Calculated properties

AgBiSn(100) in I4mm, film 6.7 angstroms in thickness
functional: DFT-HSE06
remark: doubtful: it includes the strain energy of another functional's geometry
surface energy: 0.42 J/m2

MnFe5Ni6 in C2/m, (100) surface, 12.2 Å film
functional: MEAM (force field)
surface energy: 1.94 J/m2

In2Ir3V(110) in P4/mmm, film 8.2 angstroms in thickness
functional: DFT-r2SCAN
surface energy: 1.73 J/m2

KO2Pr(11-20) in R-3m, film 3.6 angstroms in thickness
functional: PBEsol+SOC
surface energy: 0.70 J/m2

Au4Ni(101) in I4/m, film 10.0 angstroms in thickness
functional: DFT (LDA)
remark: doubtful: it includes the strain energy of another functional's geometry
surface energy: 1.72 J/m2

CTiV(110) in I-42d, film 4.8 angstroms in thickness
functional: MACE-MPA-0 (machine-learned potential)
surface energy: 2.79 J/m2

Ti3Zn2N in P4132, (001) surface, 5.1 Å film
functional: PET-MAD-S 1.6 (machine-learned potential)
surface energy: 2.41 J/m2

BMg3N3(110) in P4/mmm, film 6.5 angstroms in thickness
functional: DFT-PBEsol
surface energy: 0.81 J/m2

Ag2BaGaSn(100) in P4/nmm, film 9.5 angstroms in thickness
functional: CHGNet 0.3.0 (machine-learned potential)
surface energy: 0.28 J/m2

CrFrSe2(11-20) in R3m, film 5.8 angstroms in thickness
functional: DFT-r2SCAN
surface energy: 0.36 J/m2

Co2Ni2Ru(100) in C2/m, film 10.8 angstroms in thickness
functional: optPBE-vdW
remark: doubtful: it includes the strain energy of another functional's geometry
surface energy: 2.43 J/m2

CoNi2Si3V3(11-20) in P3m1, film 3.7 angstroms in thickness
functional: DFT-r2SCAN
remark: doubtful
surface energy: 1.82 J/m2